Computed values

1. RhPt₂Cu (#65): r2SCAN maximum ρλ over the transport axes 6.78 ×10⁻¹⁶ Ω m²
2. Sr₂AuAl₃ (#69): r2SCAN maximum ρλ over the transport axes 28.3 ×10⁻¹⁶ Ω m²
3. Nb12PtAu3 (Pmmm): r2SCAN maximum ρλ over the transport axes 15.2 ×10⁻¹⁶ Ω m²
4. SrCaLa2Rh (P4/mmm): r2SCAN maximum ρλ over the transport axes 38.6 ×10⁻¹⁶ Ω m²
5. HfTaN (P3m1): r2SCAN maximum ρλ over the transport axes 26.8 ×10⁻¹⁶ Ω m²
6. PaSn₄S₇ (#8): r²SCAN+rVV10 maximum ρλ over the transport axes 255 ×10⁻¹⁶ Ω m²
7. AsTe2 (P-3m1): r²SCAN+rVV10 maximum ρλ over the transport axes 8.13 ×10⁻¹⁶ Ω m²
8. SrLa₂Ag₂ (#63): r2SCAN maximum ρλ over the transport axes 35.6 ×10⁻¹⁶ Ω m²
9. Ni₆RhGa (#12): r2SCAN maximum ρλ over the transport axes 12.0 ×10⁻¹⁶ Ω m², spin polarization of the current 67 %
10. ScAg₂Zn (#119): r2SCAN maximum ρλ over the transport axes 17.8 ×10⁻¹⁶ Ω m²
11. TiNi4Zn5 (P4/mmm): r2SCAN maximum ρλ over the transport axes 14.3 ×10⁻¹⁶ Ω m²
12. Zr₂Mo₃Si₄ (#62): r2SCAN maximum ρλ over the transport axes 40.5 ×10⁻¹⁶ Ω m²
13. CaIrGa₄ (#51): r2SCAN maximum ρλ over the transport axes 33.0 ×10⁻¹⁶ Ω m²
14. Sc₄GaTe₃ (#13): r2SCAN maximum ρλ over the transport axes 33.1 ×10⁻¹⁶ Ω m²
15. Sc₃Ir₄Ga (#166): r2SCAN maximum ρλ over the transport axes 791 ×10⁻¹⁶ Ω m²
16. Y₈CuAg₂ (#12): r2SCAN maximum ρλ over the transport axes 33.8 ×10⁻¹⁶ Ω m², spin polarization of the current 2 %
17. ordered Hf₀.₅Zr₀.₅P (#164): r2SCAN maximum ρλ over the transport axes 40.9 ×10⁻¹⁶ Ω m²
18. Au₅GaSb (#123): r2SCAN maximum ρλ over the transport axes 15.5 ×10⁻¹⁶ Ω m²
19. CoNi₆Pt₅ (#71): r2SCAN maximum ρλ over the transport axes 7.95 ×10⁻¹⁶ Ω m², spin polarization of the current 36 %
20. InSn₄Bi (#12): r2SCAN maximum ρλ over the transport axes 12.0 ×10⁻¹⁶ Ω m²
21. Hf5Co2 (C2/c): r2SCAN maximum ρλ over the transport axes 45.2 ×10⁻¹⁶ Ω m²
22. Nb₂Ni₉Zn (#123): r2SCAN maximum ρλ over the transport axes 60.9 ×10⁻¹⁶ Ω m²
23. Cr₄Mn (#87): r2SCAN maximum ρλ over the transport axes 21.3 ×10⁻¹⁶ Ω m²
24. FeRu₄Ir₄ (#139): r2SCAN maximum ρλ over the transport axes 9.12 ×10⁻¹⁶ Ω m², spin polarization of the current -6 %